Simulation summary

| Formula | Symmetry | Case | Theory | Theoretical E$_{g}$^dir [eV] |
|---|---|---|---|---|
| Sr$_{2}$CaF$_{6}$ | Immm, orthorhombic | pressurized to 10 GPa | DFT-HSE06 | 9.891 |